Calculations on LaLu3S8 in #1 with vdW-DF2 yield a CBM effective mass of 0.57 m_0.